Computed values

compound, space group, system, measured, method, result
La2TiGeO7, Cmc21, +4.5% shear strain between [001] and [100], -, MACE-MPA-0 (machine-learned potential), ΔE vs. the undeformed cell 7.787 meV/atom; shear stress 4.241 GPa
RhAl3, P63/mmc, -, -, HLE17, density of states within about 0.2 eV of the Fermi energy 0.197 states/eV per atom
BaTiBi2, Cmcm, -, -, SCAN+rVV10, V/N 32.6 Å3/atom
C4H9NO2Se, P-1, -, -, HSE06+D3, calculated E_g^dir 5.287 eV
SrPdP, P63/mmc, -, -, AM05, V/N 21.5 Å3/atom
C7H5NS5, P-1, "ε_[100] = -1%, uniaxial", -, rVV10, calculated band gap E_g 0.93 eV
AlS2, P-1, with the lattice vectors of GaS2, -, DSH, calculated band gap E_g 3.23 eV
Sc2CrPt9, P4/mmm, -, -, AM05+SOC, magnetization M 0.19 Bohr magnetons per atom
UPSe, P4/nmm, +0.8% uniaxial strain along [001], "unstrained UPSe (ZrSiS type, P4/nmm): ordered moment = 1.4 μB (for U)", r2SCAN, density of states within about 0.2 eV of the Fermi energy 0.852 states/eV per atom; spin polarization around the Fermi energy 84.78 %; largest single-site spin moment (m_max) 2.423 Bohr magnetons; ΔE vs. the undeformed cell 0.256 meV/atom; uniaxial stress (tension positive) 0.660 GPa
Sc7Fe2Te2, Imm2, -, -, PET-OMat-S (machine-learned potential), min. optical phonon freq. at Γ (imag. as negative) 59.01 cm-1
La2Hf2O5Se2, I4/mmm, under biaxial strain of -0.75% in the (001) plane, -, HSE06, calculated E_g^dir 2.742 eV
NiReS4, Cmmm, -, -, AM05, density of states within about 0.2 eV of the Fermi energy 0.757 states/eV per atom
Mo2W5, R-3m, -, -, PET-MAD-S 1.6 (machine-learned potential), E_f 0.00 eV/atom
In2Al4N3P3, P3m1, -, -, r2SCAN, calculated density 3.910 g/cc; average nearest-neighbor distance 2.106 Å; a 3.595 Å; lattice parameter c 17.92 Å; d_avg (P site to first-shell neighbours) 2.330 Å
NaLaIn2I6, R3, "ε_[0001] = -3%, uniaxial", -, SCAN, directional harmonic mean hole mass ⟨1/m_h*⟩⁻¹ 1.508 m0
Lu3CuSiSe7, P63, -, -, PBEsol, calculated density 7.544 g/cc; average nearest-neighbor distance 2.426 Å; a 10.03 Å; lattice parameter c 5.908 Å; average distance from the Lu site to its 9 nearest neighbors 2.974 Å